First-principles data

Q: What does DFT-PBEsol give for monoclinic HfZrO4 (space group P21/m)?
A: The mean distance between the zirconium site and the 5 closest atoms is 2.035 angstrom.

Task: estimate the DFT-r2SCAN result for monoclinic Zr6C5 (space group C2/m).
Answer: mean distance between the zirconium site and the 5 closest atoms 2.343 angstrom